Computed values

* half-Heusler YNiBi [F-43m], -1.5% biaxial strain in the (001) plane: revPBE (remark: without LO-TO splitting) highest zone-center phonon frequency 184 cm⁻¹